Simulation summary

amorphous SiO$_{2}$ with 4.1×10¹⁴ OH/cm², reaction C11H19O2* + H2 → Hthd + H* at a full inhibitor layer of 2,2,6,6-tetramethyl-3,5-heptanedione (enol) (bound by Hthd + OH* → C11H19O2* + H2O; 1.4 per nm²), cell footprint 1.45 nm², gas pressure set to 10 Pa / transition-state theory on HSE06-D3(BJ)//r2SCAN+rVV10 (remark: r2SCAN+rVV10 missed its lab check on layers' densities and losses; one patch of a glass that a learned potential made; the loss may only thin the layer; the reference surface relaxed to a lower form; the slab has a lower form) / log10 of the net rate per site in s⁻¹, ignoring competing reactions (150 °C) -20.6 / log10 of the net rate per site in s⁻¹, ignoring competing reactions (250 °C) -16.2 / log10 of the net rate per site in s⁻¹, ignoring competing reactions (350 °C) -13.2 / log10 of the net rate per site in s⁻¹, ignoring competing reactions (450 °C) -11.1